Computed values

Within PBEsol, tetragonal Fe2Ni3Pt3 (space group P4mm, #99) (uniaxially strained by -1% along [001]) (remark: doubtful) is found to have a uniaxial normal stress (compression negative) of -1.780 GPa. Within PBEsol, MnFePtNi9 (space group Amm2) (+4.5% uniaxial strain along [100]) (remark: doubtful) is found to have a uniaxial normal stress (compression negative) of 7.738 GPa. Within PBEsol, orthorhombic AgCoCu2 (space group Pmm2, #25) (uniaxially strained by -0.8% along [001]) (remark: doubtful) is found to have a uniaxial normal stress (compression negative) of -1.237 GPa. Within PBEsol, rhombohedral Ge3N8Si3 (space group R-3m, #166) (uniaxially strained by +3.6% along [1-100]) is found to have a uniaxial normal stress (compression negative) of 17.43 GPa. Within PBEsol, CoNi6Cu (space group P4/mmm) (-0.8% uniaxial strain along [001]) (remark: doubtful) is found to have a uniaxial normal stress (compression negative) of -1.453 GPa. GeSiO4 (space group P21) (-1.5% uniaxial strain along [100]) was studied in rigid-ion Morse (force field), where its uniaxial normal stress (compression negative) equals -0.446 GPa. rhombohedral GaInO4Zn (space group R3m, #160) (ε = -4.5% along [0001], all other strain components zero) was studied in PBEsol, where its uniaxial normal stress (compression negative) equals -12.82 GPa. Within PBEsol, CoNiSi4 (space group R-3m) (+1.5% uniaxial strain along [0001]) (remark: doubtful) is found to have a uniaxial normal stress (compression negative) of 3.769 GPa. Within PBE, monoclinic Cu2In2SSe3 (space group C2, #5) (ε = +1.6% along [010], all other strain components zero) (remark: doubtful) is found to have a uniaxial normal stress (compression negative) of 1.048 GPa. Within PBEsol, tetragonal WO3 (space group P4/ncc) (+3% uniaxial strain along [110]) is found to have a uniaxial normal stress (compression negative) of 8.682 GPa. tetragonal BaFe2S4 (space group I4/m, #87) (uniaxially strained by -0.5% along [001]) was studied in PBE, where its uniaxial normal stress (compression negative) equals -0.785 GPa. Within PBE+D3(BJ), monoclinic BiSbTe3 (space group P2/m, #10) (uniaxially strained by +2% along [010]) is found to have a uniaxial normal stress (compression negative) of 1.007 GPa. Within PBE, Ag (space group Fm-3m) (+3.6% uniaxial strain along [110], other dimensions held) is found to have a uniaxial normal stress (compression negative) of 4.215 GPa. Within PBEsol, cuprite (Cu2O) (uniaxially strained by +3% along [110]) (remark: doubtful) is found to have a uniaxial normal stress (compression negative) of 0.293 GPa. Within PBEsol, orthorhombic CuInO (space group Aem2, #39) (ε = -1.5% along [100], all other strain components zero) (remark: doubtful) is found to have a uniaxial normal stress (compression negative) of -1.292 GPa. rhombohedral Cu4Ni (space group R-3m, #166) (ε = +2.4% along [0001], all other strain components zero) was studied in PBEsol (remark: doubtful), where its uniaxial normal stress (compression negative) equals 7.246 GPa. Ga6SbBi5 (space group Cm) (-3% uniaxial strain along [010]) was studied in BLYP, where its uniaxial normal stress (compression negative) equals -1.426 GPa. Within PBEsol, hexagonal FeTe2Zr6 (space group P-62m, #189) (uniaxially strained by +3% along [1-100]) (remark: doubtful) is found to have a uniaxial normal stress (compression negative) of 4.370 GPa. Within PBEsol, trigonal CrCuSeTe (space group P3m1, #156) (uniaxially strained by -0.8% along [0001]) (remark: doubtful) is found to have a uniaxial normal stress (compression negative) of -0.410 GPa. theta-Al2O3 (ε = +2.4% along [001], all other strain components zero) was studied in PBEsol, where its uniaxial normal stress (compression negative) equals 9.022 GPa. 19H-CSi (uniaxially strained by +4.5% along [0001]) was studied in PBEsol, where its uniaxial normal stress (compression negative) equals 21.94 GPa. tetragonal BaIn2 (space group P4/nmm, #129) (uniaxially strained by -4.5% along [110]) was studied in PBEsol, where its uniaxial normal stress (compression negative) equals -2.487 GPa. Within GFN1-xTB (tight binding), rhombohedral Ga3InO6 (space group R3, #146) (ε = +1.5% along [0001], all other strain components zero) is found to have a uniaxial normal stress (compression negative) of 2.586 GPa. Within PBEsol, orthorhombic MnNi (space group Amm2, #38) (uniaxially strained by +2% along [010]) (remark: doubtful) is found to have a uniaxial normal stress (compression negative) of 3.311 GPa.